Calculated properties

K3MgCoBiO6 in C2 by r2SCAN (remark: without LO-TO splitting) => top zone-centre optical mode 525 cm-1